First-principles data

| compound | symmetry | system | method | remark | result |
|---|---|---|---|---|---|
| HfTi$_{2}$O$_{6}$ | P2/c, No. 13 | - | r²SCAN | - | crystal density 6.44 g/cm^3; formation energy with respect to competing phases 13 meV/atom; cohesive energy 7.11 eV/atom |
| LiCu$_{3}$Ga$_{4}$S$_{8}$ | P$\bar{4}$, No. 81 | (1 0 2)-oriented surface | r²SCAN | - | surface energy γ 0.62 J m-2 |
| CaBiFeO$_{4}$ | P2$_{1}$/c, No. 14 | - | r²SCAN+U | - | cell volume per atom 15.4 Å³/atom |
| CaMnBeP2 | P4/nmm | - | HSE06 | - | computed band gap 1.02 eV |
| FeGaN2 | I-42d | - | HSE06 | - | computed band gap 3.14 eV |
| HfTiMnC | P4/mmm, No. 123 | - | r²SCAN | - | cell volume per atom 14.2 Å³/atom |
| Na$_{2}$Mg$_{6}$(CO$_{3}$)$_{7}$ | P$\bar{3}$c1, No. 165 | - | r²SCAN | - | cell volume per atom 9.6 Å³/atom |
| Ti$_{2}$SeS$_{2}$ | Cc, No. 9 | - | r²SCAN+rVV10 | the magnetic order is undecided | largest atom-resolved magnetic moment 0.32 μB; saturation magnetic polarisation J$_{s}$ 0.00 T; magnitude of the spin polarization at the Fermi level 0.00 %; energy by which FM order is favored over the best competing order -3 meV per magnetic atom |
| Cu$_{3}$InO$_{3}$ | P$\bar{1}$, No. 2 | - | r²SCAN | - | ΔH$_{f}$ -0.88 eV/atom |
| CaMoC$_{2}$ | I$\bar{4}$2d, No. 122 | - | a learned potential, on a structure that the potential relaxed and DFT didn't | - | equilibrium volume V$_{0}$ from ML force field relaxation only (no DFT relaxation) 16.07 Å³/atom; MLFF formation energy E$_{form}$ of the MLFF-optimised structure without DFT re-optimisation 0.326 eV/atom; MLIP energy above competing phases (MLIP-relaxed structure, no DFT relaxation) 528 meV/atom |
| GaHfSbO$_{6}$ | P2$_{1}$/c, No. 14 | - | r²SCAN+rVV10 | - | cell volume per atom 11.0 Å³/atom |
| BiMoS3 | P1 | - | r²SCAN+rVV10 | - | crystal density 5.99 g/cm^3; formation energy with respect to competing phases 80 meV/atom; cohesive energy 4.22 eV/atom; D(E$_{F}$) 0.18 per eV per atom |
| BiGaO3 | Pcca | - | r²SCAN+rVV10 | - | cell volume per atom 13.7 Å³/atom |
| La$_{2}$NbAg | P4/nmm, No. 129 | - | r²SCAN | - | ΔH$_{f}$ 0.01 eV/atom |
| FeGa$_{2}$Ge | P4$_{2}$/mnm, No. 136 | - | r²SCAN | - | total magnetic moment per atom 0.25 Bohr magnetons per atom |
| K$_{2}$Nb$_{4}$O$_{11}$ | P1, No. 1 | - | PBEsol | - | total magnetic moment per atom 0.00 Bohr magnetons per atom |